Simulation summary

Compound & Space group & Case & Theory & Remark & Result \\
\hline
polar o-phase (Pca21) ZrO2 (111) film with 5 layers of metal ions and vacuum on both sides & - & biaxially strained by -1.5%, positive and negative faces capped with OH⁻ and H⁺ respectively, 1 of each per 44 Å² cell, polar axis [001] & PBEsol on r²SCAN+rVV10 geometries & not checked against measurements; sensitive to the arrangement of H & vacuum level at the polarization's positive face minus that at its negative face 0.21 eV \\
reaction Nb(CH3)3Cl2(g) + Si3H8(g) → NbSi2(s) + SiCl2(g) + 5/2 H2(g) + 3 CH4(g) & - & - & optB88-vdW//rev-vdW-DF2 & this method missed its lab check, putting depositions too far uphill & electronic reaction energy -3.07 eV; reaction free energy with each gas at 1 bar (200 °C) -5.16 eV; reaction free energy with each gas at 1 bar (300 °C) -5.60 eV; reaction free energy with each gas at 1 bar (400 °C) -6.03 eV \\
4H-silicon carbide & - & vacant C site (Va_C), k configuration on the C sublattice, M(q = -1) = 1 μ_B, M(q = -2) = 0 μ_B & DFT (r2SCAN) & one charge is never the lowest (negative U); this level is far from its measurements; such values missed their lab check & emission width at 0 K (hole capture at charge -2) 0.35 eV \\
aminated (001) monoclinic HfO2 covered by 3.8 bridging NH2 and 3.8 bridging OH per square nanometre & - & etch step *Hf + *OH + HI(g) → *Hf-I + H2O(g) (HI turning OH into H2O), simulation cell with a 1.06 nm² cross-section parallel to the surface & RPBE//r²SCAN+rVV10 & not checked against measurements; the surface is metastable, as it has a lower form & activation barrier (from the adsorbed state) 0.11 eV; transition-state energy (relative to the separated reactants) 0.30 eV \\
model native oxide of W: a-WO3, 4.1 OH nm⁻² & - & reaction O-H* + Ru(tmm)(CO)3 → O-Ru(CO)3(tmm·H)* (Ru(tmm)(CO)3 = tricarbonyl(trimethylenemethane)ruthenium), cell footprint 1.46 nm² & HSE06-D3(BJ)//r²SCAN+rVV10 & not checked against measurements; one patch of a glass that a learned potential made & reaction energy (from the separated reactants to the adsorbed products) -1.07 eV \\
IGZO & P2/m & vacant In site (Va_In), cation-ordered model, 6-fold O-coordinated In site, mean neighbour distance 2.19 Å, spin moment 2 μB at charge -1 and 1 μB at charge -2 & HISS & one charge is never the lowest (negative U); this method missed its lab check & transition level above valence band (-1/-2) 1.88 eV; transition level below conduction band (-1/-2) 2.17 eV \\
gallium nitride & - & Ti at an interstitial site (Ti_i), charge +1, spin 3/2, about C3v symmetry, nucleus: Ga with 4 N at 1.92 to 1.95 Å, 4.08 Å from the atom with the most spin, mean of 3 alike & r²SCAN on HSE06 geometries & the ground state is unsure; the isotropic part lacks core polarization; in a test radical the isotropic part was over 25% off the all-electron value & isotropic ⁶⁹Ga hyperfine coupling a -3.31 MHz; axial ⁶⁹Ga hyperfine coupling b (A∥ = a + 2b) -0.58 MHz \\
beta-silicon nitride & - & vacancy–P defect pair (Va_Si–P_Si), charge -3, Cs symmetry, local vibrational mode: the highest of 3 found about its light atoms, mainly a stretch of N-P & PBEsol at r²SCAN's lattice & further local modes may be missing & harmonic wavenumber 1424 cm-1 \\
lone rhodium adatom at a B step on Rh(111) whose edge has aluminum in every second site & - & - & DFT-PBEsol & the adatom is metastable, as it's lower once it enters or rearranges the surface; the added element's arrangement is assumed & energy at the step's foot relative to the terrace -1.032 eV \\
amorphous Al2O3 surface bearing 7.2 OH groups per nm² & - & reaction [C5H7O2]* + MoCl5 → Cl* + [C5H7O2]MoCl4* at a full inhibitor layer of acetylacetone (enol) (bound by Hacac + OH* → C5H7O2* + H2O; 3.6 per nm²), less one molecule per cell,, cell footprint 1.11 nm² & r²SCAN+rVV10 & an unconfirmed saddle; one patch of a glass that a learned potential made; the slab has a lower form & reacting Mo-O distance at the transition state 2.89 Å; reacting Cl-Al distance at the transition state 2.44 Å; reacting Mo-Cl distance at the transition state 2.39 Å; reacting O-Al distance at the transition state 1.94 Å \\
cyclo[C(CHC)CCHCHCH] surface species on ruthenium (0001) & - & - & r²SCAN+rVV10//rev-vdW-DF2 & the same calculation in rev-vdW-DF2 missed its lab check & formation energy (against CH4(g) and H2(g)) 7.60 eV \\
Cl on the O site of an amorphous HfO2 film stacked between Pt(111) electrodes & - & 2.1 Å from the outermost electrode layer at interface 1, site with 2 Hf + 1 Pt nearest neighbours, areal density 9.9×10¹³ cm⁻² & DFT-PBEsol & one site in one model; includes another atom's leaving its site & number of Bader electrons that the electrode gains from the defect 0.39; Bader charge of the Cl atom -0.52 e \\
the 180° domain wall on (10-10) in wurtzite CuI & - & the zigzag inversion boundary IDB*, at -3% biaxial strain across the polar axis & r²SCAN+rVV10 & not checked against measurements & change in polarization across the wall 58.5 μC/cm² \\
gas-phase dissociation SiMe(OEt)2 → Si(OEt)2 + CH3 & - & - & CCSD(T)//ωB97X-D3(BJ) & not checked against measurements & bond dissociation energy at 0 K 1.67 eV \\
the gas-phase reaction TiCpCl3 → TiCl3 + Cp & - & - & a collision-limit estimate on ωB97M-V//PBE0-D3(BJ) with Lindemann falloff & not checked against measurements; unsure, as CCSD(T) disagrees & log10 of an upper bound on the rate constant in s⁻¹ (300 °C, in 100 Pa of N2) -6.8 \\
aqueous germanium–germanium bond oxidation in the GeH2F–GeH3 cluster model of Ge with peracetic acid as the oxidant & - & microsolvated by 3 additional H2O, c(etchant) = 1 mol/L, oxidation in multiple steps & ωB97M-V/SMD//B3LYP-D4 & this method missed its lab check; in ωB97M-V/SMD it lies below a neighboring minimum, so is no barrier from that side & Gibbs energy of the first transition state relative to the separated reactants (Ge-O forms and 2 H transfers, 25 °C) 57.0 kJ/mol \\
reaction N2* → 2 N* on Sc/Si-terminated ScSi(010) (axes c < a < b) & - & - & harmonic transition-state theory on optB88-vdW//rev-vdW-DF2 & the same calculation in rev-vdW-DF2 missed its lab check on barriers; a lower minimum than the products' lies just after the saddle; an earlier saddle may be higher; no saddle was found on the path & log10 of the backward rate constant in s⁻¹ (300 °C, per site at unit coverages) 3.0 \\
amorphous ternary oxide containing indium and zinc in a mole ratio of 1 to 2 & - & O atom (of a hydroxyl; neighbours Zn at 1.98 Å (which has 4 O), Zn at 2.10 Å (5 O), Zn at 2.14 Å (5 O); H at 0.986 Å; 0.99 Å from the defect) at interstitial H (charge -1; as a hydroxyl; nearest metals Zn at 2.3 Å, Zn at 2.6 Å, Zn at 2.6 Å, Zn at 2.6 Å and Zn at 2.7 Å) & HSE06 on r²SCAN geometries & such values missed their lab check; a learned potential made the glass; it may ionize in a larger cell; metals trap two of the electrons, and in HSE06 such forms are almost never as stable as charge +1; the sign means little, as η is near 1 & quadrupole coupling C_Q of ¹⁷O -5.06 MHz; field-gradient asymmetry η 0.94 \\
amorphous SiO2 surface bearing 4.1 OH groups per nm² & - & MoCl5 adsorbed on a full inhibitor layer of butyltrihydroxysilane (bound by Si(nBu)(OH)3 + H* → SiC4H11O2* + H2O; 2.8 per nm²), less one molecule per cell,, cell footprint 1.45 nm² & HSE06-D3(BJ)//r²SCAN+rVV10 & not checked against measurements; one patch of a glass that a learned potential made; the slab has a lower form & molecular adsorption energy (negative if bound) -1.45 eV \\
reactant complex of the gas-phase reaction Ru(C2H5)Cp(CO)2 + SiCl(OSiH3)3 → RuCpCl(CO)2 + Si(OSiH3)3(CH2CH3) & - & singlet; second reactant: a molecular model of a chloride; surface modeled: silica & ωB97X-D3(BJ) & - & Si-C distance (bond that the reaction forms) 4.29 Å; Si-C Mayer bond order (bond that the reaction forms) 0.00 \\
polar orthorhombic (Pca21) Hf0.5Zr0.5O2 with Cr on 6.25% of the cation sites and compensating vacancies on 1.56% of the O sites & - & stress-free, one quasi-random Hf15Zr15Cr2O63 cell, uniform polarization reversal with oxygen crossing the cation planes, through Pbcm & HSE06 on r²SCAN+rVV10 geometries & - & calculated band gap (at the transition state) 3.59 eV \\
wurtzite Al0.75Sc0.25N with B on 2.08% of the cation sites & - & stress-free, one quasi-random Al35Sc12BN48 cell & hybrid DFT (HSE06) & not checked against measurements & lattice constant a 3.213 Å; lattice constant c 4.971 Å \\
amorphous In-Ga-Zn-O (In:Ga:Zn = 1:2:1) & - & O atom (of a hydroxyl; neighbours Ga at 1.90 Å (which has 4 O), Ga at 1.97 Å (5 O); H at 0.971 Å; 0.97 Å from the defect) at interstitial H (charge +1; as a hydroxyl; nearest metals Ga at 2.4 Å, Ga at 2.4 Å, Zn at 2.4 Å, Ga at 2.7 Å and Zn at 2.8 Å) & LAK ΔSCF on r²SCAN geometries & a learned potential made the glass; without the cell's charged background, about 0.2 eV higher per unit of positive charge & core-level O 1s binding-energy shift (relative to its element's mean in the defect-free film) 2.12 eV \\
intermediate in the gas-phase formation of BHCl2 and Al(CH3)2Cl from BCl3 and AlH(CH3)2 via ligand exchange & - & S = 0, new bonds formed and old bonds not yet broken & PBE0-D3(BJ)//ωB97X-D3(BJ) & not checked against measurements & enthalpy at 298 K relative to the separated reactants -122.8 kJ/mol \\